NaTl-type LiZn, spin-orbit: if heavy / r²SCAN / logarithmic mean energy of the phonons that couple: 16.8 meV / London penetration depth without defects in r2SCAN, with any correction for spin-orbit coupling: 29 nm / coherence length without defects in r2SCAN, with any correction for spin-orbit coupling: 1792 nm / product of λ and the phonons' mean square energy in r2SCAN, with any correction for spin-orbit coupling: 258 meV²
cubic ThTl3 (Pm-3m) / GGA-PBEsol / logarithmic mean energy of the phonons that couple: 8.0 meV / London penetration depth without defects: 36 nm / coherence length without defects: 5239 nm / product of λ and the phonons' mean square energy: 33 meV²
orthorhombic Ti4N3 (Cmmm) / r²SCAN / logarithmic mean energy of the phonons that couple: 34.7 meV / London penetration depth without defects in r2SCAN: 58 nm / coherence length without defects in r2SCAN: 229 nm / spread of the superconducting gap over the Fermi surface in r2SCAN: 85 % / product of λ and the phonons' mean square energy in r2SCAN: 880 meV²
tetragonal Ti5Sn2H8 (P4/mmm) / GGA-PBEsol / logarithmic mean energy of the phonons that couple: 14.0 meV / London penetration depth without defects: 100 nm / coherence length without defects: 253 nm / product of λ and the phonons' mean square energy: 656 meV²
rhombohedral Sc2ZrMo2C5 (R3m) / GGA-PBEsol / logarithmic mean energy of the phonons that couple: 15.0 meV / London penetration depth without defects: 81 nm / coherence length without defects: 10 nm / spread of the superconducting gap over the Fermi surface: 61 % / product of λ and the phonons' mean square energy: 1526 meV²
HfTaNb2C2N2 (I4/mmm) / GGA-PBEsol / logarithmic mean energy of the phonons that couple: 21.0 meV / London penetration depth without defects: 37 nm / coherence length without defects: 29 nm / spread of the superconducting gap over the Fermi surface: 29 % / product of λ and the phonons' mean square energy: 1345 meV²
trigonal Sc4Nb5C4N5 (P-3m1) / GGA-PBEsol / logarithmic mean energy of the phonons that couple: 28.0 meV / London penetration depth without defects: 68 nm / coherence length without defects: 39 nm / spread of the superconducting gap over the Fermi surface: 78 % / product of λ and the phonons' mean square energy: 1195 meV²
cubic La6YCd (Fm-3m) / GGA-PBEsol / logarithmic mean energy of the phonons that couple: 7.2 meV / London penetration depth without defects: 86 nm / coherence length without defects: 37 nm / spread of the superconducting gap over the Fermi surface: 18 % / product of λ and the phonons' mean square energy: 67 meV²
Ti4CN2 (Cmmm) / r²SCAN / logarithmic mean energy of the phonons that couple: 39.2 meV / product of λ and the phonons' mean square energy in r2SCAN: 604 meV²
trigonal Al4Ge2SiBS4 (P3m1), spin-orbit: if heavy / r²SCAN / logarithmic mean energy of the phonons that couple: 17.5 meV / product of λ and the phonons' mean square energy in r2SCAN, with any correction for spin-orbit coupling: 314 meV²
tetragonal Pd4Cu3H3 (I4mm), spin-orbit: if heavy / r²SCAN / logarithmic mean energy of the phonons that couple: 33.8 meV / product of λ and the phonons' mean square energy in r2SCAN, with any correction for spin-orbit coupling: 871 meV²